IrGaGe₂ (Cmcm) by MACE-MPA-0 (machine-learned potential) (remark: without LO-TO splitting) -> highest zone-center phonon frequency 219 cm⁻¹
CoAlGe (P4/nmm), lead dopant on a germanium site (Pb_Ge), 1 in 8 by PBEsol+DMFT -> largest lasting moment of a d shell in the paramagnet 0.296 μB, largest instantaneous moment of a d shell 1.360 μB